## magnesium- and tantalum-codoped wurtzite AlN, with 16.7% and 8.33% of cation sites occupied, respectively, (0001) film at -3% biaxial strain, one quasi-random Al36Mg8Ta4N48 cell, uniform polarization reversal through the layered hexagonal structure
DFT (LDA) results
remark: not checked against measurements
switching barrier: 536.3 meV per formula unit
energy of the reversed state relative to the start, with the dopants left in place: 6.0 meV per formula unit
spontaneous polarization (half the charge switched along c): 144.2 μC/cm²

## bare TiN(100), surface Ti atom (bonded to 5 N, and to S of the adsorbate; 0.1 Å below the adsorbate-free surface's top heavy atom) beside intact adsorbed BuSH, coverage 0.86 per nm²
r2SCAN+rVV10 results
shortest bond length Ti-N: 2.07 Å
longest bond length Ti-N: 2.13 Å
bond length Ti-S (to the adsorbate): 2.69 Å

## elemental silicon, native Si interstitial complexed with a substitutional Sb impurity, charge 0, spin 1/2, about Cs symmetry, nucleus: Si with 4 Si at 2.29 to 2.44 Å, part of the defect, 3.05 Å from the atom with the most spin
PBEsol on HSE06 geometries results
remark: the isotropic part lacks core polarization
isotropic ²⁹Si hyperfine coupling a: -6.42 MHz
axial ²⁹Si hyperfine coupling b (A∥ = a + 2b): -6.72 MHz

## Si(001) with an overlayer of SiO2 (model 3), O atom (bonded to 2 Si at 1.61 to 1.64 Å with an angle of 166°; 1.6 Å from the defect's centre; 0.3 Å into the amorphous SiO2 from the interface) at a Si dangling bond (backed by two Si and one O) (charge 0; spin moment 1 μB; 0.8 Å into the Si from the interface) in a stack
r2SCAN ΔSCF on HSE06 geometries results
remark: atoms' shifts narrowly missed their lab check; one small model of the interface; the mean of any spin-split line
core-level O 1s binding-energy shift (relative to the mean line inside the amorphous SiO2 without the defect): -1.03 eV